* monoclinic WOBrCl (C2/m): r2SCAN+rVV10, for the best-conducting or the mean polarisation photon energy at which transitions between bands give an ε2 of 1 for the best-conducting or the mean polarisation 3.05 eV, energy of the lowest plasmon for the best-conducting or the mean polarisation 2.54 eV